DFT results

Formula & System & Method & Remark & Result \\
\hline
C on O's site near the interface of amorphous Al2O3 on β-Ga2O3(-201) & 0.8 Å into the β-Ga2O3 from interface 1 & HSE06 & one site in one model; includes a wider rearrangement of the stack; this method missed its lab check & (+4/0) charge transition level above the VBM of β-Ga2O3 2.91 eV \\
Ga vacancy with added H near the interface of amorphous SiO2 on β-Ga2O3(-201) & at a depth of 2.5 Å inside the β-Ga2O3, measured from interface 1 & r2SCAN & one site in one model; includes a wider rearrangement of the stack; the same calculation in HSE06 missed its lab check & (+2/+1) charge transition level above the VBM of β-Ga2O3 0.42 eV; (+1/0) charge transition level above the VBM of β-Ga2O3 0.55 eV; (0/-2) charge transition level above the VBM of β-Ga2O3 1.30 eV \\